DFT results

Task: estimate the rev-vdW-DF2//r²SCAN+rVV10 result for the ligand transfer F* + Si(CH3)4 → CH3* + SiF(CH3)3, which hands CH3 to a top Sr atom (originally bonded to 7 F) on SrF2(111) (1.29 nm² surface cell) (remark: r2SCAN+rVV10 missed its lab check on barriers).
Answer: activation barrier relative to the adsorbed state 2.55 eV, TS energy relative to separated reactants 2.26 eV, reverse activation barrier relative to the adsorbed products 1.16 eV and effective barrier including desorption, defined as the largest rise from any state to a later state 2.55 eV